First-principles data

[r²SCAN] Zr5Te4 [I4/m, tetragonal], Co-for-Zr substitution (Co_Zr) (12-fold site), 1 in every 15 substituted: a = 10.78 Å, cell parameter along the c axis = 3.874 Å, average nearest-neighbor distance at the 12-coordinate dopant site = 3.091 Å, change in cell volume per atom = -1.625 %